DFT results

Crystal, Space group, System, Functional, Result
Hf₂Te, "I4/mmm, #139", cell parameters taken from Ti₂Te, r²SCAN, "bulk resistivity × MFP, basal plane 11.70 10⁻¹⁶ Ω m²; product of resistivity and electron mean free path along the c direction 9.506 10⁻¹⁶ Ω m²"
L12 Pt₃In, "Pm3̄m, #221", +0.8% (111) biaxial strain, HISS, density of electronic states g(E) within roughly 0.2 eV on either side of the Fermi level 0.538 states/eV per atom; mean Fermi velocity ⟨v_F⟩ 5.256 10⁵ m/s; total energy per atom referenced to zero strain 2.165 meV atom⁻¹; mean biaxial stress (tension positive) 2.667 GPa